We ran PET-MAD-S 1.6 (machine-learned potential) on a sheet of SnPtSe4 (+3% equibiaxial in-plane strain) and found that its strain energy is 19.54 meV per atom and its average in-plane stress (tensile positive) is 2.373 N/m.
When karrooite (magnesium dititanate) (biaxially strained by +2% in the (100) plane) is calculated with PET-OMAD-S (machine-learned potential), the strain energy is 6.923 meV per atom and the average in-plane normal stress (+ tensile, − compressive) is 4.753 GPa.
When SbFeSe3 (space group R3, no. 146) (-0.8% uniaxial strain parallel to [11-20]) is calculated with SevenNet-0 (machine-learned potential), the strain energy is 0.231 meV per atom and the uniaxial stress σ (positive in tension) is -0.434 GPa.
We ran PBE+D3 on a sheet of Cd2PCl (εyy = +2.4%, other strain components zero, y in-plane and ⊥ shortest lattice vector) and found that its strain energy is 3.324 meV per atom and its σ2D (uniaxial, tensile positive) is 1.084 N/m.
When HfTi2N3 (space group C2/m, no. 12) (+3% (001) biaxial strain, out-of-plane dimension fixed) is calculated with PET-OMat-S (machine-learned potential), the strain energy is 31.79 meV per atom and the average in-plane normal stress (+ tensile, − compressive) is 15.26 GPa.
We ran PBE on pyrite-type magnesium dioxide (+1% (110) biaxial strain, out-of-plane dimension fixed) and found that its strain energy is 1.850 meV per atom and its average in-plane normal stress (+ tensile, − compressive) is 2.946 GPa.
When Li2SbNbO6 (space group R-3, no. 148) (+2% axial strain along [11-20] at fixed cross-section) is calculated with PW91 (remark: doubtful: it includes the strain energy of another functional's geometry), the strain energy is -1.910 meV per atom.
We ran LDA on SiGe (space group P-6m2, no. 187) (biaxially strained by -1.5% in the (10-10) plane) and found that its strain energy is 6.206 meV per atom and its average in-plane normal stress (+ tensile, − compressive) is -3.215 GPa.
We ran PBEsol on gallium(III) nitride (biaxially strained by +0.8% in the (11-20) plane) and found that its strain energy is 1.736 meV per atom and its average in-plane normal stress (+ tensile, − compressive) is 3.050 GPa.
We ran r2SCAN+D3(BJ) on cubic perovskite strontium titanium oxide (biaxially strained by +1.5% in the (001) plane) and found that its strain energy is 6.441 meV per atom and its average in-plane normal stress (+ tensile, − compressive) is 5.647 GPa.
When sodium iron arsenide (space group P4/nmm, no. 129) (-2% uniaxial strain parallel to [001]) is calculated with PET-OMat-S (machine-learned potential), the strain energy is 0.706 meV per atom and the uniaxial stress σ (positive in tension) is -0.633 GPa.
We ran PET-OMAD-S (machine-learned potential) on LiFe2ZnAs2 (space group Pmma, no. 51) (biaxially strained by -1% in the (001) plane) and found that its strain energy is 1.622 meV per atom and its average in-plane normal stress (+ tensile, − compressive) is -1.923 GPa.
We ran PBE on 15R-zinc(II) sulfide (+1% axial strain along [1-100] at fixed cross-section) and found that its strain energy is 0.557 meV per atom and its uniaxial stress σ (positive in tension) is 1.143 GPa.
We ran PBEsol on Hf2ZrSiO8 (space group I-4m2, no. 119) (biaxially strained by +0.75% in the (001) plane) and found that its strain energy is 1.372 meV per atom and its average in-plane normal stress (+ tensile, − compressive) is 2.639 GPa.
When CrTiCN (space group Pmmm, no. 47) (sheared by +4.5% between the [010] and [001] axes) is calculated with MACE-MPA-0 (machine-learned potential), the strain energy is 5.796 meV per atom and the σ_shear is 4.700 GPa.
When In2GaPSb2 (space group I-4m2) (+1% uniaxial strain along [001]) is calculated with PBEsol, the strain energy is 0.460 meV per atom and the uniaxial stress σ (positive in tension) is 0.513 GPa.